{"compound": "Ga₆MnLa₂", "space_group": "Fm3̄m, #225", "system": "(111) surface, thickness t = 5.1 Å", "method": "DFT-PBEsol", "work function [eV]": 3.45}
{"compound": "Mo2N", "space_group": "R-3m", "system": "(11-20) surface, 5.8 Å film", "method": "DFT-PBE", "work function [eV]": 4.05, "experiment": "Mo2N (phase not stated): work function 5.33 eV"}
{"compound": "Hf₃S₄", "space_group": "C2/m, #12", "system": "(001) surface, thickness t = 5.6 Å", "method": "DFT-PBE", "work function [eV]": 3.58}
{"compound": "WZrC", "space_group": "P3m1, #156", "system": "(112̄0) surface, thickness t = 7.8 Å", "method": "DFT-PBE", "work function [eV]": 3.29}
{"compound": "PbSnGe₂", "space_group": "R3m, #160", "system": "(112̄0) surface, thickness t = 8.9 Å", "method": "DFT (LDA)", "work function [eV]": 4.41}
{"compound": "ZrTe2", "space_group": "P-3m1", "system": "sheet, 1 layer", "method": "PBE+D3(BJ)", "work function [eV]": 4.85}
{"compound": "Mo₃TiCN", "space_group": "Imm2, #44", "system": "(010) surface, thickness t = 8.5 Å", "method": "DFT-PBE", "work function [eV]": 3.68}
{"compound": "Pd₂LaGe₂", "space_group": "I4/mmm, #139", "system": "(100) surface, thickness t = 6.5 Å", "method": "DFT-PBEsol", "work function [eV]": 3.97}